Computed values

## amorphous indium gallium zinc oxide with an atomic ratio of In:Ga:Zn = 5:1:3, O atom (bonded to 3 In and 1 Zn; 2.69 Å from the defect) at interstitial H (charge +1; as a hydroxyl; nearest metals Zn at 2.4 Å, In at 2.5 Å, In at 2.8 Å, In at 3.0 Å and In at 3.1 Å)
LAK on r2SCAN geometries results
remark: such values missed their lab check; a learned potential made the glass
electric quadrupole coupling constant C_Q of the O-17 nucleus: 1.89 MHz

## melt-quenched amorphous InGaZnO4 (quench rate 3 K/ps), O atom (bonded to 1 In, 2 Ga and 1 Zn at 1.87 to 2.30 Å), defect-free, quenched sample 2
DFT (r2SCAN) results
remark: such values missed their lab check; a learned potential made the glass
electric quadrupole coupling constant C_Q of the O-17 nucleus: -3.90 MHz
quadrupolar asymmetry parameter ηQ: 0.68

## amorphous indium gallium zinc oxide with an atomic ratio of In:Ga:Zn = 1:1:4, O atom (bonded to 4 Zn; 3.58 Å from the defect) at interstitial H (charge -1; as a hydroxyl; nearest metals Zn at 2.5 Å, In at 2.5 Å, Zn at 2.6 Å, Zn at 2.6 Å and In at 2.7 Å)
HSE06 on r2SCAN geometries results
remark: such values missed their lab check; a learned potential made the glass; it may ionize in a larger cell; metals trap two of the electrons, and in HSE06 such forms are almost never as stable as charge +1; includes a lasting rearrangement of the glass
electric quadrupole coupling constant C_Q of the O-17 nucleus: 2.55 MHz

## amorphous Ga-Zn mixed oxide with a molar Ga-to-Zn ratio of 1:5, O atom (bonded to 1 Ga and 3 Zn at 1.85 to 2.09 Å), defect-free, quenched sample 1
LAK on r2SCAN geometries results
remark: such values missed their lab check; a learned potential made the glass
electric quadrupole coupling constant C_Q of the O-17 nucleus: 1.34 MHz

## amorphous In-Ga mixed oxide with a molar In-to-Ga ratio of 1:2, O atom (bonded to 2 In and 2 Ga; 2.97 Å from the defect) at an O vacancy holding one H (charge +1; as H on metal; the missing O was bonded to 1 In and 3 Ga; nearest metals Ga at 2.1 Å, Ga at 2.1 Å, In at 2.2 Å, Ga at 2.4 Å and Ga at 3.2 Å)
HSE06 on r2SCAN geometries results
remark: such values missed their lab check; a learned potential made the glass
electric quadrupole coupling constant C_Q of the O-17 nucleus: 3.84 MHz

## amorphous In-Ga mixed oxide with a molar In-to-Ga ratio of 1:1, O atom (bonded to 2 In and 2 Ga; 3.50 Å from the defect) at interstitial H (charge -1; as a hydroxyl; nearest metals Ga at 2.5 Å, Ga at 2.5 Å, Ga at 2.5 Å, In at 2.5 Å and Ga at 3.1 Å)
HSE06 on r2SCAN geometries results
remark: such values missed their lab check; a learned potential made the glass; metals trap two of the electrons, and in HSE06 such forms are almost never as stable as charge +1; includes a lasting rearrangement of the glass
electric quadrupole coupling constant C_Q of the O-17 nucleus: 2.93 MHz

## amorphous indium gallium zinc oxide with an atomic ratio of In:Ga:Zn = 1:1:2, O atom (bonded to 2 In and 1 Zn; 2.77 Å from the defect) at interstitial H (charge +1; as a hydroxyl; nearest metals In at 2.5 Å, Zn at 2.5 Å, In at 2.7 Å, In at 2.7 Å and Zn at 2.7 Å)
LAK on r2SCAN geometries results
remark: such values missed their lab check; a learned potential made the glass
electric quadrupole coupling constant C_Q of the O-17 nucleus: 5.53 MHz

## amorphous indium gallium zinc oxide with an atomic ratio of In:Ga:Zn = 2:2:1, O atom (bonded to 1 In, 2 Ga and 1 Zn; 2.32 Å from the defect) at interstitial H (charge -1; as H on metal; nearest metals Ga at 1.6 Å, In at 1.9 Å, Ga at 2.7 Å, Zn at 3.1 Å and Ga at 3.2 Å)
DFT (r2SCAN) results
remark: such values missed their lab check; a learned potential made the glass; usually not the lowest form at this charge
electric quadrupole coupling constant C_Q of the O-17 nucleus: -2.63 MHz
quadrupolar asymmetry parameter ηQ: 0.81

## amorphous indium gallium zinc oxide with an atomic ratio of In:Ga:Zn = 1:3:6, O atom (bonded to 1 In and 2 Zn; 2.99 Å from the defect) at an O vacancy holding two H (charge 0; as two H on metals; the missing O was bonded to 1 Ga and 3 Zn; nearest metals Zn at 2.0 Å, Zn at 2.1 Å, Ga at 2.6 Å, Zn at 2.8 Å and Zn at 3.3 Å)
HSE06 on r2SCAN geometries results
remark: such values missed their lab check; a learned potential made the glass
electric quadrupole coupling constant C_Q of the O-17 nucleus: 5.54 MHz

## amorphous indium gallium zinc oxide with an atomic ratio of In:Ga:Zn = 3:1:2, O atom (bonded to 1 In and 2 Zn at 1.88 to 2.14 Å), defect-free, quenched sample 2
r2SCAN with semicore states results
remark: such values missed their lab check; a learned potential made the glass; the sign means little, as η is near 1
electric quadrupole coupling constant C_Q of the O-17 nucleus: -1.71 MHz

## amorphous indium gallium zinc oxide with an atomic ratio of In:Ga:Zn = 2:1:2, O atom (bonded to 1 In, 1 Ga and 1 Zn; 1.57 Å from the defect) at interstitial H (charge -1; as a hydroxyl; nearest metals Zn at 2.3 Å, Ga at 2.5 Å, Ga at 2.5 Å, Zn at 2.6 Å and Zn at 2.8 Å)
LAK on r2SCAN geometries results
remark: such values missed their lab check; a learned potential made the glass; metals trap two of the electrons, and in HSE06 such forms are almost never as stable as charge +1
electric quadrupole coupling constant C_Q of the O-17 nucleus: -3.30 MHz

## amorphous In-Ga-Zn oxide (In:Ga:Zn = 1:4:1), O atom (bonded to 3 Ga; 2.96 Å from the defect) at an O vacancy (charge 0; the missing O was bonded to 3 Ga; nearest metals Ga at 1.4 Å, Ga at 1.6 Å, Ga at 2.1 Å, Ga at 2.8 Å and Ga at 3.4 Å)
HSE06 on r2SCAN geometries results
remark: such values missed their lab check; a learned potential made the glass
electric quadrupole coupling constant C_Q of the O-17 nucleus: 5.14 MHz

## amorphous indium gallium zinc oxide with an atomic ratio of In:Ga:Zn = 2:1:1, O atom (bonded to 2 In and 1 Zn; 3.20 Å from the defect) at an O vacancy (charge +2; the missing O was bonded to 2 In, 1 Ga and 1 Zn; nearest metals In at 2.1 Å, Zn at 2.4 Å, Ga at 2.4 Å, In at 2.7 Å and In at 3.5 Å)
HSE06 on r2SCAN geometries results
remark: such values missed their lab check; a learned potential made the glass; the structure isn't a minimum in HSE06
electric quadrupole coupling constant C_Q of the O-17 nucleus: 6.66 MHz

## amorphous In-Ga-Zn oxide (In:Ga:Zn = 1:3:2), O atom (bonded to 1 In, 2 Ga and 1 Zn; to 1 In, 1 Ga and 1 Zn without the defect; 2.57 Å from the defect) at interstitial H (charge -1; as H on metal; nearest metals Zn at 1.7 Å, In at 1.8 Å, Ga at 2.8 Å, In at 3.2 Å and Zn at 3.2 Å)
HSE06 on r2SCAN geometries results
remark: such values missed their lab check; a learned potential made the glass; the structure isn't a minimum in HSE06; usually not the lowest form at this charge
electric quadrupole coupling constant C_Q of the O-17 nucleus: -2.91 MHz

## amorphous indium gallium zinc oxide with an atomic ratio of In:Ga:Zn = 4:2:3, O atom (bonded to 1 In, 1 Ga and 1 Zn; 2.55 Å from the defect) at an O vacancy holding two H (charge +2; as one H on metal and a hydroxyl; the missing O was bonded to 3 In; nearest metals In at 2.0 Å, In at 2.2 Å, In at 2.2 Å, Ga at 3.0 Å and Zn at 3.1 Å)
DFT (r2SCAN) results
remark: such values missed their lab check; a learned potential made the glass; the sign means little, as η is near 1
electric quadrupole coupling constant C_Q of the O-17 nucleus: -5.11 MHz
quadrupolar asymmetry parameter ηQ: 0.92

## amorphous In2O3, O atom (bonded to 3 In at 2.07 to 2.17 Å), defect-free, quenched sample 1
r2SCAN with semicore states results
remark: such values missed their lab check; a learned potential made the glass
electric quadrupole coupling constant C_Q of the O-17 nucleus: 5.90 MHz